{"formula": "(100)-oriented tetragonal CuHfGe2 surface", "sg": "P4/nmm, tetragonal", "case": "d_slab = 7.5 Å", "xc": "DFT (PBEsol)", "surface energy [J/m2]": 1.88}
{"formula": "YIrO4", "sg": "P21/c", "case": "(001) surface, 3.6 Å film", "xc": "DFT (PBEsol)", "surface energy [J/m2]": 1.16}